First-principles data

a-InGaZnO<sub>4</sub> (cooling rate 270 K/ps), O atom (neighbours Zn at 1.96 Å (which has 4 O), Zn at 1.98 Å (5 O), In at 2.08 Å (4 O), Zn at 2.13 Å (4 O); 3.28 Å from the defect) at an O vacancy (charge +1; the missing O was bonded to 2 In and 1 Ga; nearest metals In at 1.1 Å, In at 2.4 Å, Ga at 2.9 Å, Ga at 3.3 Å and Zn at 3.7 Å) by HSE06 on r²SCAN geometries (remark: a learned potential made the glass; the structure isn't a minimum in HSE06; this form is never the stable one in HSE06) => integrated s spin density within the atom's PAW sphere 0.006 electrons, p-projected spin density integrated over the atomic PAW sphere 0.066 electrons